Simulation summary

Formula, Space group, Case, Method, Ionization potential [eV]
hafnium zirconium titanium sulfide HfZrTi2S8, -, "Sn_Ti defect in a sheet, 1 in 6", r2SCAN, 6.55
Al5PAsSb3, "Imm2, no. 44", "(0 1 0) face, 8.4 Å film", HSE12, 5.38
Ni2SeS3, P-3m1, "sheet, 1 layer", HSE06+D3(BJ), 5.80
lutetium pyrogermanate, "C2/m, no. 12", "(1 1 0) face, 16.1 Å film", HSE06, 7.92